Simulation summary

[DFT (r2SCAN)] TlAlPo2 (I4/mcm), (101) surface, 8.1 Å film: E_vac − E_CBM = 3.4 eV